Relaxed structures from a DFT study of these cases:
- a Ga dangling bond (backed by three N) with added OH near the interface of SiO2 on the polar faces of GaN
- a Ga dangling bond (backed by three N) near the interface of SiO2 on the polar faces of GaN

They can include metastable forms and reference structures, such as a clean host or a free molecule. Learned potentials proposed many of the starting structures, and made any amorphous part.

A periodic cell (Ga79H6N75O74Si33, charge +2), relaxed in r2SCAN:
267
Lattice="11.4786 0 0 -0.4415 11.4701 0 0.483 -0.349 25.1699" pbc="T T T"
N 2.291 8.868 0.442
N 8.454 7.225 0.507
N 4.583 11.135 0.597
N 9.372 4.206 0.711
N 3.211 5.758 0.728
N 0.108 6.503 0.725
N 5.404 8.032 0.688
N 6.239 4.907 0.753
N 10.703 9.586 0.828
N 7.714 10.368 0.835
N 1.883 0.487 0.851
N 10.305 1.21 0.91
N 7.186 1.949 0.896
N 1.002 3.496 0.857
N 4.099 2.751 0.973
Ga 10.244 7.759 1.243
Ga 4.064 9.37 1.203
Ga 3.714 0.908 1.335
Ga 8.005 5.458 1.258
Ga 1.869 7.085 1.262
Ga 7.191 8.566 1.312
Ga 1.021 10.115 1.311
Ga 6.75 0.132 1.361
Ga 8.966 2.453 1.425
Ga 2.753 4.023 1.441
Ga 11.112 4.764 1.36
Ga 4.986 6.227 1.369
Ga 0.555 1.73 1.49
Ga 5.871 3.211 1.52
Ga 9.444 10.91 1.481
N 10.24 7.802 3.249
N 4.079 9.343 3.221
N 6.741 0.146 3.335
N 3.672 0.92 3.332
N 11.136 4.751 3.332
N 8.047 5.525 3.262
N 4.97 6.282 3.323
N 1.885 7.071 3.261
N 7.177 8.56 3.278
N 1.011 10.096 3.285
N 0.574 1.708 3.421
N 8.938 2.465 3.388
N 5.856 3.218 3.443
N 2.756 4.007 3.385
N 9.406 10.87 3.415
Ga 1.905 0.406 3.941
Ga 9.361 4.267 3.948
Ga 3.201 5.801 3.948
Ga 0.107 6.552 3.894
Ga 8.495 7.289 3.925
Ga 5.401 8.077 3.906
Ga 2.338 8.84 3.92
Ga 10.73 9.566 3.932
Ga 7.621 10.341 3.948
Ga 4.535 11.105 3.94
Ga 10.276 1.197 3.998
Ga 7.179 1.923 3.991
Ga 4.074 2.706 3.992
Ga 0.989 3.502 3.991
Ga 6.303 5.025 3.966
N 1.891 0.411 5.909
N 7.162 1.94 5.94
N 0.989 3.492 5.944
N 9.359 4.273 5.916
N 6.29 5.032 5.931
N 3.21 5.795 5.923
N 0.111 6.553 5.894
N 8.494 7.308 5.909
N 5.412 8.076 5.899
N 2.339 8.847 5.905
N 10.735 9.585 5.906
N 7.618 10.351 5.918
N 4.536 11.114 5.923
N 10.275 1.193 5.957
N 4.07 2.723 5.966
Ga 3.646 0.915 6.532
Ga 0.582 1.69 6.53
Ga 8.927 2.476 6.511
Ga 5.858 3.243 6.536
Ga 2.745 4.02 6.544
Ga 11.132 4.762 6.51
Ga 1.881 7.067 6.51
Ga 10.256 7.821 6.526
Ga 7.172 8.58 6.547
Ga 1.01 10.114 6.538
Ga 9.394 10.854 6.509
Ga 6.743 0.156 6.552
Ga 8.041 5.537 6.569
Ga 4.976 6.301 6.556
Ga 4.102 9.339 6.556
N 8.911 2.479 8.449
N 6.754 0.167 8.527
N 3.645 0.925 8.505
N 0.596 1.681 8.505
N 5.853 3.257 8.505
N 2.72 4.036 8.538
N 11.128 4.742 8.481
N 1.886 7.073 8.486
N 10.247 7.835 8.521
N 7.173 8.592 8.531
N 1.02 10.137 8.53
N 9.408 10.854 8.472
N 8.018 5.537 8.552
N 4.978 6.301 8.554
N 4.111 9.341 8.556
Ga 10.253 1.206 8.994
Ga 4.079 2.731 9.018
Ga 0.11 6.531 9.021
Ga 7.169 1.97 9.127
Ga 0.946 3.461 9.109
Ga 9.351 4.237 9.103
Ga 3.212 5.824 9.132
Ga 2.321 8.849 9.12
Ga 10.743 9.627 9.124
Ga 4.545 11.155 9.12
Ga 1.91 0.433 9.209
Ga 6.263 5.009 9.235
Ga 8.468 7.313 9.157
Ga 5.445 8.063 9.201
Ga 7.659 10.372 9.153
N 10.236 1.236 10.877
N 4.027 2.777 10.943
N 9.348 4.217 11.032
N 0.101 6.528 10.954
N 7.135 1.982 11.09
N 2.347 8.835 11.102
N 7.732 10.395 11.113
N 4.537 11.172 11.12
N 0.923 3.422 11.219
N 3.189 5.811 11.17
N 8.474 7.315 11.178
N 5.459 8.075 11.237
N 10.805 9.609 11.179
N 1.954 0.447 11.273
N 6.221 4.993 11.274
Ga 2.703 4.006 11.393
Ga 10.274 7.812 11.421
Ga 4.116 9.373 11.494
Ga 11.069 4.771 11.637
Ga 1.82 7.071 11.629
Ga 6.8 0.188 11.714
Ga 0.434 1.556 11.72
Ga 8.925 2.442 11.682
Ga 9.513 10.973 11.653
Ga 3.764 1.06 11.764
Ga 5.761 3.15 11.752
Ga 8.047 5.473 11.759
Ga 7.236 8.668 11.904
Ga 1.091 10.111 11.933
Ga 4.948 6.307 11.986
O 11.037 0.345 13.149
O 4.875 2.065 13.185
O 9.069 2.039 13.447
O 11.039 5.286 13.401
O 1.16 7.101 13.392
O 6.694 -0.051 13.47
O 8.368 5.228 13.5
H 0.528 6.296 13.581
O 7.317 8.978 13.691
O 1.545 9.877 13.66
O 4.786 6.37 13.799
H 1.781 7.319 14.129
Si 9.913 0.928 14.258
Si 9.713 5.315 14.356
Si 7.097 10.422 14.412
O 8.577 11.105 14.673
Si 4.923 2.454 14.799
O 3.055 8.02 14.849
O 6.081 3.607 14.882
O 3.67 10.567 14.936
Si 2.421 9.546 14.957
O 3.419 2.994 15.119
Si 3.93 6.652 15.141
O 2.749 5.504 15.248
O 9.746 6.699 15.223
O 9.869 4.078 15.345
O 10.689 1.583 15.508
O 5.301 1.241 15.775
O 0.904 3.562 15.779
O 6.183 10.361 15.758
Si 2.446 4.04 15.908
O 7.464 5.749 15.992
Si 4.763 11.104 16.018
Si 10.863 3.083 16.118
Si 6.823 4.245 16.198
O 1.581 9.596 16.308
Si 8.632 6.851 16.401
O 4.766 6.779 16.538
O 8.299 8.436 16.605
O 7.846 3.165 16.821
O 10.546 9.848 16.852
O 5.626 4.443 17.273
O 2.765 4.104 17.456
Si 0.532 9.591 17.526
Si 9.072 9.582 17.488
O 4.196 10.775 17.485
O 10.341 3.105 17.658
O 8.15 10.901 17.701
O 9.185 6.369 17.844
Si 5.3 5.922 17.861
Si 8.775 3.083 18.166
O 0.583 8.157 18.297
O 0.948 10.799 18.531
O 6.656 6.418 18.634
Si 2.792 4.835 18.892
O 4.105 5.798 18.931
Si 4.849 -0.241 19.037
Si 7.996 0.191 19.033
O 8.488 1.723 18.961
Si 8.178 5.928 19.049
O 9.425 9.111 19.002
O 6.408 0.123 19.138
O 8.347 4.315 19.137
O 1.485 5.761 19.101
O 4.009 1.122 19.294
Si 1.017 7.24 19.573
O 2.894 3.61 19.909
O 3.974 9.99 20.003
Si 1.19 -0.171 20.073
O 1.673 1.35 20.335
Si 3.141 2.068 20.298
O 2.289 7.948 20.269
O 8.625 6.605 20.435
Si 9.462 10.031 20.353
O 8.122 10.923 20.363
O 10.669 11.101 20.429
O 11.26 7.03 20.619
Si 2.84 9.309 20.952
O 1.614 10.36 21.055
Si 9.814 7.306 21.288
O 9.587 8.898 21.478
O 3.981 2.219 21.665
O 5.337 0.048 22.321
O 3.239 8.913 22.481
Si 4.84 1.491 22.806
O 9.67 6.717 22.818
O 5.737 8.964 23.402
O 4.908 4.459 23.527
O 1.095 7.665 23.523
O 6.061 2.239 23.579
O 9.757 2.233 23.636
O 8.364 4.432 23.648
O 11.073 4.579 23.556
O 2.32 5.056 23.568
O 1.117 1.208 23.737
O 6.975 6.567 23.653
O 7.786 -0.242 23.801
O 4.28 6.911 23.805
O 8.34 8.637 23.806
Si 2.273 8.71 23.785
Ga 5.6 10.705 23.756
O 9.916 10.661 23.824
Ga 0.753 5.909 23.924
Si 8.534 7.049 23.925
O 1.645 10.217 23.877
O 3.7 1.055 23.95
Ga 6.603 4.012 23.961
Ga 10.851 0.904 24.094
Si 9.789 3.775 24.051
Si 3.771 5.389 24.094
Si 5.737 7.563 24.081
Si 8.447 10.171 24.227
Si 2.312 0.298 24.255
H 7.637 1.575 25.038
H 1.497 3.101 25.002
H 11.131 9.357 24.98
H 4.656 2.434 25.126

A periodic cell (Ga79H6N75O74Si33, charge +1, net moment 1 μB), relaxed in r2SCAN:
267
Lattice="11.4786 0 0 -0.4415 11.4701 0 0.483 -0.349 25.1699" pbc="T T T"
N 2.286 8.867 0.438
N 8.449 7.223 0.506
N 4.579 11.132 0.594
N 9.366 4.204 0.703
N 6.235 4.905 0.745
N 3.207 5.756 0.719
N 0.103 6.501 0.718
N 5.399 8.031 0.684
N 1.877 0.484 0.845
N 0.995 3.493 0.848
N 10.697 9.584 0.825
N 7.708 10.368 0.832
N 10.3 1.208 0.904
N 7.181 1.946 0.89
N 4.094 2.747 0.963
Ga 10.239 7.757 1.248
Ga 4.059 9.367 1.208
Ga 3.708 0.906 1.337
Ga 8 5.455 1.261
Ga 1.864 7.082 1.262
Ga 7.185 8.565 1.317
Ga 1.015 10.113 1.314
Ga 6.745 0.131 1.367
Ga 8.96 2.452 1.427
Ga 2.748 4.02 1.436
Ga 11.107 4.761 1.359
Ga 4.982 6.224 1.368
Ga 0.55 1.727 1.49
Ga 5.865 3.208 1.517
Ga 9.439 10.909 1.483
N 10.234 7.799 3.245
N 4.073 9.339 3.218
N 6.735 0.143 3.333
N 3.666 0.916 3.324
N 11.13 4.749 3.322
N 8.041 5.521 3.258
N 4.966 6.279 3.315
N 1.879 7.068 3.252
N 7.172 8.558 3.276
N 1.006 10.092 3.282
N 0.568 1.704 3.414
N 8.933 2.462 3.383
N 5.852 3.215 3.434
N 2.751 4.004 3.373
N 9.4 10.867 3.412
Ga 1.899 0.404 3.947
Ga 3.196 5.797 3.948
Ga 0.102 6.547 3.9
Ga 8.49 7.286 3.93
Ga 5.395 8.072 3.913
Ga 2.332 8.835 3.925
Ga 10.724 9.563 3.937
Ga 4.528 11.102 3.946
Ga 10.271 1.195 4.004
Ga 7.172 1.922 3.995
Ga 4.069 2.703 3.993
Ga 0.983 3.499 3.99
Ga 9.357 4.264 3.953
Ga 6.297 5.021 3.972
Ga 7.615 10.339 3.954
N 1.884 0.408 5.905
N 7.154 1.937 5.937
N 0.983 3.488 5.928
N 9.355 4.269 5.912
N 6.283 5.027 5.927
N 3.205 5.792 5.907
N 0.107 6.547 5.888
N 8.488 7.303 5.905
N 5.404 8.07 5.897
N 2.333 8.84 5.901
N 10.729 9.58 5.902
N 7.612 10.348 5.917
N 4.528 11.111 5.92
N 10.269 1.19 5.955
N 4.064 2.718 5.951
Ga 3.639 0.918 6.542
Ga 0.578 1.693 6.542
Ga 8.92 2.474 6.518
Ga 5.845 3.239 6.548
Ga 2.738 4.016 6.547
Ga 11.131 4.754 6.522
Ga 1.88 7.057 6.521
Ga 10.252 7.814 6.531
Ga 1.006 10.11 6.543
Ga 9.389 10.851 6.516
Ga 6.736 0.154 6.558
Ga 8.034 5.53 6.575
Ga 4.964 6.294 6.569
Ga 7.165 8.574 6.553
Ga 4.095 9.335 6.562
N 8.902 2.475 8.448
N 6.746 0.163 8.524
N 3.636 0.928 8.502
N 0.593 1.684 8.502
N 5.838 3.252 8.505
N 2.713 4.032 8.498
N 11.129 4.733 8.479
N 8.014 5.53 8.548
N 1.886 7.057 8.483
N 10.241 7.83 8.516
N 7.165 8.586 8.529
N 1.014 10.127 8.525
N 9.402 10.851 8.471
N 4.965 6.291 8.552
N 4.104 9.338 8.552
Ga 10.252 1.209 8.996
Ga 0.109 6.521 9.023
Ga 7.156 1.97 9.132
Ga 4.047 2.75 9.057
Ga 9.354 4.233 9.107
Ga 2.314 8.833 9.121
Ga 10.737 9.621 9.127
Ga 4.532 11.158 9.124
Ga 1.902 0.429 9.207
Ga 0.976 3.466 9.163
Ga 6.253 5.004 9.238
Ga 3.199 5.78 9.183
Ga 8.462 7.306 9.158
Ga 5.433 8.051 9.203
Ga 7.651 10.369 9.156
N 10.223 1.228 10.876
N 4.001 2.789 10.948
N 9.337 4.216 11.035
N 0.097 6.524 10.953
N 7.125 1.979 11.091
N 2.336 8.831 11.099
N 7.723 10.392 11.111
N 4.523 11.171 11.118
N 0.917 3.421 11.175
N 3.186 5.797 11.158
N 8.47 7.309 11.173
N 5.456 8.075 11.233
N 10.796 9.601 11.175
N 1.936 0.436 11.261
N 6.217 4.992 11.269
Ga 10.273 7.801 11.42
Ga 4.107 9.369 11.485
Ga 11.081 4.75 11.621
Ga 1.833 7.047 11.618
Ga 9.508 10.969 11.65
Ga 6.784 0.187 11.712
Ga 3.744 1.079 11.743
Ga 0.434 1.583 11.692
Ga 8.916 2.438 11.678
Ga 5.726 3.146 11.733
Ga 2.707 3.98 11.844
Ga 8.036 5.466 11.759
Ga 7.231 8.66 11.896
Ga 1.086 10.107 11.925
Ga 4.915 6.294 11.969
O 11.017 0.329 13.146
O 4.896 2.045 13.197
O 9.054 2.032 13.447
O 11.026 5.291 13.385
O 1.163 7.095 13.387
O 6.69 -0.094 13.466
O 8.356 5.236 13.507
H 0.531 6.29 13.566
O 7.364 8.962 13.685
O 1.55 9.871 13.657
O 4.809 6.415 13.796
H 1.78 7.299 14.128
Si 9.906 0.922 14.251
Si 9.711 5.317 14.344
Si 7.109 10.397 14.407
O 8.567 11.109 14.699
Si 4.945 2.43 14.802
O 6.089 3.601 14.895
O 3.044 8.01 14.88
O 3.67 10.558 14.949
Si 2.42 9.539 14.956
Si 3.947 6.652 15.137
O 3.455 2.942 15.204
O 9.747 6.698 15.223
O 9.877 4.086 15.343
O 2.792 5.483 15.254
O 10.688 1.584 15.498
O 5.36 1.215 15.77
O 0.919 3.555 15.768
O 6.188 10.312 15.751
Si 2.467 4.022 15.906
O 7.466 5.746 16.008
Si 4.785 11.084 16.012
Si 10.876 3.084 16.1
Si 6.826 4.241 16.204
O 1.573 9.608 16.306
Si 8.636 6.849 16.4
O 4.785 6.781 16.539
O 8.3 8.433 16.612
O 7.856 3.166 16.829
O 10.539 9.859 16.86
O 5.634 4.439 17.288
O 2.739 4.115 17.467
Si 0.529 9.598 17.523
Si 9.064 9.585 17.491
O 4.226 10.77 17.49
O 10.359 3.107 17.648
O 8.135 10.898 17.71
O 9.193 6.375 17.847
Si 5.308 5.923 17.859
Si 8.796 3.086 18.161
O 0.579 8.165 18.299
O 0.946 10.803 18.534
O 6.663 6.414 18.645
Si 2.794 4.847 18.893
O 4.109 5.807 18.929
Si 4.858 -0.23 19.035
Si 7.999 0.203 19.039
O 8.514 1.727 18.963
Si 8.187 5.927 19.049
O 9.422 9.117 19.007
O 8.37 4.316 19.14
O 1.491 5.775 19.122
O 6.411 0.157 19.16
O 4 1.126 19.283
Si 1.019 7.256 19.578
O 2.905 3.624 19.916
O 3.985 10.004 20.008
Si 1.192 -0.158 20.071
O 1.666 1.368 20.32
Si 3.14 2.076 20.288
O 2.286 7.974 20.27
O 8.631 6.606 20.437
Si 9.462 10.037 20.356
O 8.125 10.933 20.369
O 10.674 11.103 20.436
O 11.262 7.045 20.626
Si 2.846 9.33 20.956
O 1.63 10.391 21.059
Si 9.814 7.312 21.292
O 9.584 8.904 21.482
O 3.979 2.209 21.658
O 5.339 0.042 22.322
O 3.239 8.924 22.484
Si 4.836 1.484 22.802
O 9.669 6.722 22.821
O 5.737 8.962 23.397
O 4.906 4.463 23.515
O 11.067 4.58 23.547
O 1.099 7.66 23.513
O 6.053 2.239 23.573
O 9.758 2.233 23.623
O 8.358 4.426 23.635
O 2.318 5.056 23.558
O 1.111 1.204 23.728
O 6.973 6.568 23.65
O 7.782 -0.243 23.796
O 4.277 6.912 23.798
O 8.337 8.638 23.804
Si 2.27 8.71 23.786
Ga 5.595 10.701 23.763
O 9.91 10.661 23.818
O 3.692 1.048 23.941
Ga 0.75 5.906 23.923
Si 8.531 7.051 23.927
O 1.632 10.213 23.873
Si 9.784 3.773 24.046
Ga 6.598 4.012 23.96
Ga 10.846 0.903 24.095
Si 3.768 5.389 24.089
Si 5.734 7.563 24.08
Si 8.442 10.172 24.227
Si 2.304 0.294 24.252
H 7.634 1.569 25.033
H 1.489 3.096 24.993
H 11.126 9.355 24.977
H 4.653 2.428 25.117

A periodic cell (Ga79H6N75O74Si33), relaxed in r2SCAN:
267
Lattice="11.4786 0 0 -0.4415 11.4701 0 0.483 -0.349 25.1699" pbc="T T T"
N 2.286 8.873 0.445
N 8.446 7.23 0.5
N 4.579 11.134 0.605
N 9.363 4.21 0.702
N 6.231 4.908 0.748
N 3.206 5.76 0.723
N 0.101 6.506 0.719
N 5.395 8.033 0.692
N 10.695 9.59 0.826
N 7.706 10.371 0.831
N 1.874 0.487 0.851
N 10.297 1.214 0.906
N 7.177 1.949 0.896
N 0.993 3.497 0.851
N 4.092 2.751 0.968
Ga 4.058 9.371 1.225
Ga 3.706 0.909 1.349
Ga 7.995 5.462 1.265
Ga 1.863 7.087 1.271
Ga 10.236 7.762 1.253
Ga 7.182 8.57 1.325
Ga 1.012 10.117 1.325
Ga 6.745 0.134 1.381
Ga 8.957 2.457 1.432
Ga 2.746 4.024 1.443
Ga 11.103 4.766 1.364
Ga 4.98 6.227 1.381
Ga 0.547 1.731 1.498
Ga 5.862 3.213 1.529
Ga 9.435 10.912 1.489
N 10.23 7.805 3.243
N 4.073 9.343 3.229
N 6.732 0.147 3.342
N 3.665 0.921 3.331
N 11.126 4.753 3.322
N 8.034 5.528 3.256
N 4.964 6.285 3.323
N 1.878 7.074 3.253
N 7.167 8.563 3.28
N 1.005 10.097 3.285
N 0.565 1.707 3.417
N 8.928 2.467 3.383
N 5.848 3.224 3.443
N 2.75 4.01 3.375
N 9.394 10.872 3.413
Ga 0.099 6.554 3.905
Ga 8.486 7.292 3.938
Ga 5.394 8.076 3.937
Ga 2.33 8.84 3.938
Ga 10.721 9.57 3.945
Ga 1.897 0.407 3.959
Ga 10.266 1.2 4.011
Ga 7.168 1.927 4.007
Ga 4.065 2.71 4.008
Ga 0.982 3.504 3.995
Ga 9.349 4.271 3.958
Ga 6.294 5.029 3.992
Ga 3.194 5.803 3.961
Ga 7.612 10.341 3.971
Ga 4.525 11.107 3.963
N 1.884 0.412 5.909
N 7.146 1.942 5.943
N 0.984 3.492 5.925
N 9.34 4.278 5.907
N 6.278 5.039 5.944
N 3.203 5.8 5.911
N 0.105 6.554 5.878
N 8.483 7.311 5.901
N 5.404 8.074 5.918
N 2.332 8.848 5.904
N 10.728 9.59 5.898
N 7.607 10.348 5.928
N 4.524 11.116 5.931
N 10.262 1.195 5.952
N 4.06 2.728 5.96
Ga 0.573 1.696 6.544
Ga 8.913 2.481 6.524
Ga 11.122 4.757 6.512
Ga 1.876 7.065 6.531
Ga 10.248 7.823 6.536
Ga 9.387 10.855 6.531
Ga 6.733 0.158 6.575
Ga 3.636 0.927 6.56
Ga 5.842 3.248 6.568
Ga 2.734 4.03 6.565
Ga 8.032 5.548 6.6
Ga 4.953 6.299 6.605
Ga 7.169 8.573 6.586
Ga 4.091 9.339 6.586
Ga 1.002 10.114 6.561
N 8.89 2.478 8.445
N 11.114 4.726 8.442
N 6.74 0.168 8.535
N 3.636 0.944 8.514
N 0.585 1.682 8.491
N 5.837 3.266 8.518
N 2.709 4.056 8.509
N 1.88 7.072 8.476
N 10.244 7.84 8.488
N 1.014 10.132 8.532
N 9.398 10.853 8.473
N 8.014 5.558 8.566
N 4.942 6.296 8.588
N 7.178 8.579 8.56
N 4.102 9.343 8.569
Ga 10.244 1.212 8.997
Ga 0.093 6.52 9.007
Ga 7.15 1.977 9.147
Ga 4.042 2.773 9.076
Ga 0.96 3.472 9.146
Ga 9.347 4.24 9.107
Ga 2.305 8.834 9.149
Ga 4.526 11.164 9.143
Ga 1.896 0.436 9.213
Ga 3.16 5.81 9.242
Ga 8.514 7.323 9.235
Ga 5.439 8.056 9.231
Ga 10.732 9.609 9.16
Ga 7.65 10.372 9.172
Ga 6.257 5.021 9.264
N 10.207 1.241 10.874
N 0.079 6.467 10.875
N 3.991 2.829 10.961
N 9.32 4.212 11.018
N 7.109 1.983 11.103
N 0.914 3.41 11.11
N 2.331 8.841 11.127
N 10.795 9.627 11.146
N 7.716 10.4 11.123
N 4.515 11.179 11.132
N 3.109 5.845 11.234
N 8.553 7.332 11.238
N 1.939 0.461 11.264
N 6.22 5.013 11.285
N 5.461 8.079 11.255
Ga 4.104 9.368 11.506
Ga 11.084 4.739 11.605
Ga 9.514 10.973 11.634
Ga 6.779 0.189 11.728
Ga 3.746 1.107 11.745
Ga 0.425 1.605 11.667
Ga 8.905 2.455 11.687
Ga 5.721 3.167 11.746
Ga 1.688 7.089 11.723
Ga 10.411 7.787 11.685
Ga 2.654 4.001 11.815
Ga 8.063 5.489 11.785
Ga 7.264 8.649 11.906
Ga 1.072 10.135 11.911
Ga 4.888 6.299 11.983
O 0.327 7.666 13.045
O 11.006 0.344 13.141
O 4.874 2.048 13.208
H 2.628 3.838 13.329
O 11.123 5.08 13.372
O 6.679 -0.108 13.48
O 9.022 2.025 13.453
O 8.44 5.214 13.513
H 0.501 8.388 13.672
O 7.365 8.953 13.699
O 1.485 9.928 13.696
O 4.832 6.29 13.807
Si 9.893 0.926 14.246
Si 9.838 5.281 14.305
Si 7.11 10.387 14.415
O 3.095 8.013 14.658
O 8.567 11.103 14.701
Si 4.963 2.429 14.814
O 6.126 3.583 14.859
Si 2.449 9.492 14.91
O 3.667 10.555 14.935
Si 3.904 6.646 15.078
O 9.815 6.686 15.175
O 3.509 2.945 15.303
O 2.757 5.492 15.283
O 9.905 4.119 15.411
O 10.665 1.582 15.503
O 5.388 1.199 15.764
O 0.944 3.491 15.806
O 6.19 10.296 15.764
Si 2.47 4.026 15.926
O 7.48 5.781 15.961
Si 4.784 11.072 15.998
Si 10.886 3.074 16.117
Si 6.844 4.276 16.151
Si 8.692 6.843 16.331
O 1.653 9.457 16.301
O 4.739 6.836 16.496
O 8.373 8.439 16.555
O 7.852 3.201 16.814
O 10.621 9.841 16.846
O 5.629 4.492 17.211
Si 9.13 9.579 17.447
O 2.72 4.134 17.492
Si 0.603 9.54 17.509
O 4.207 10.762 17.475
O 10.358 3.077 17.668
O 8.222 10.91 17.671
Si 5.305 5.974 17.79
O 9.209 6.374 17.801
Si 8.786 3.102 18.144
O 0.601 8.129 18.324
O 1.046 10.754 18.505
O 6.669 6.45 18.583
O 8.47 1.742 18.939
Si 2.837 4.861 18.906
O 4.134 5.843 18.897
Si 4.891 -0.261 19.017
Si 8.04 0.194 18.992
Si 8.187 5.951 18.996
O 9.453 9.105 18.972
O 6.457 0.065 19.108
O 8.364 4.338 19.121
O 1.528 5.76 19.207
O 4.083 1.118 19.301
Si 1.035 7.241 19.616
O 3.01 3.634 19.92
Si 1.251 -0.159 20.02
O 4.016 9.982 20.005
O 1.704 1.381 20.231
Si 3.188 2.075 20.268
O 2.28 7.991 20.315
Si 9.506 10.033 20.312
O 8.185 10.95 20.331
O 8.627 6.633 20.39
O 10.733 11.084 20.37
O 11.264 7.029 20.644
Si 2.871 9.346 20.97
O 1.685 10.444 21.062
Si 9.802 7.315 21.271
O 9.604 8.914 21.455
O 3.962 2.186 21.678
O 5.35 0.036 22.329
O 3.251 8.949 22.505
Si 4.835 1.471 22.811
O 9.639 6.723 22.797
O 5.743 8.964 23.409
O 4.905 4.468 23.516
O 11.056 4.599 23.546
O 1.11 7.661 23.512
O 6.045 2.238 23.581
O 9.77 2.241 23.618
O 8.35 4.418 23.633
O 2.317 5.055 23.563
O 1.117 1.21 23.731
O 6.969 6.574 23.657
O 7.782 -0.235 23.798
O 4.273 6.915 23.802
Si 2.273 8.717 23.797
O 8.344 8.65 23.792
Ga 5.596 10.702 23.78
O 9.91 10.672 23.817
Ga 0.752 5.911 23.928
Si 8.525 7.063 23.922
O 1.615 10.213 23.881
O 3.7 1.027 23.954
Si 9.78 3.781 24.047
Ga 6.592 4.01 23.969
Ga 10.851 0.911 24.102
Si 3.767 5.392 24.095
Si 5.729 7.566 24.091
Si 8.443 10.181 24.227
Si 2.302 0.291 24.26
H 7.626 1.571 25.04
H 1.489 3.098 24.997
H 11.127 9.362 24.979
H 4.654 2.43 25.122
